Simulation summary

cubic Rb2PtH6 (rubidium platinum hydride) (Fm-3m, cubic), (110) surface, slab thickness = 6.0 Å by DFT (PBEsol) -> calculated Eg (direct) 4.143 eV
tetragonal ordered Ge0.5Si0.5O2 (P-421m, tetragonal), neutral germanium vacancy, 24 atoms per supercell by DFT (r2SCAN) -> mean outward NN displacement Δr around the defect 0.093 angstrom, largest displacement magnitude among host-lattice atoms 0.116 angstrom
L1₂-ordered Pd3Ag(111) surface, slab thickness = 4.5 Å by PBEsol+DMFT -> calculated bandgap 0.0 eV
tetragonal IrPd3 intermetallic (I4/mmm, tetragonal) by DFT (PBEsol) -> electronic density of states near the Fermi level (within about 0.2 eV) 1.646 states/eV per atom, ⟨vF⟩ 2.791 10⁵ m/s